First-principles data

Task: estimate the DFT-PBE result for Al6AsP2Sb3 (space group Cm) (remark: doubtful: it includes the strain energy of another functional's geometry).
Answer: energy relative to the composition-weighted average of Al₂AsSb and Al₂PSb in their R3m forms -0.471 meV per atom

Task: estimate the rSCAN result for Al8As3PSb4 (space group R3m) (remark: doubtful: it includes the strain energy of another functional's geometry).
Answer: energy relative to the composition-weighted average of Al₂AsSb and Al₂PSb in their R3m forms 1.054 meV per atom

Q: What does DFT-PBE give for rhombohedral Al₈AsP₃Sb₄ (space group R3m, No. 160) (remark: doubtful: it includes the strain energy of another functional's geometry)?
A: The energy relative to the composition-weighted average of Al₂AsSb and Al₂PSb in their R3m forms is 1.157 meV per atom.

Q: What does DFT-PBE give for Al6As2PSb3 (space group Cm) (remark: doubtful: it includes the strain energy of another functional's geometry)?
A: The energy relative to the composition-weighted average of Al₂AsSb and Al₂PSb in their R3m forms is -0.463 meV per atom.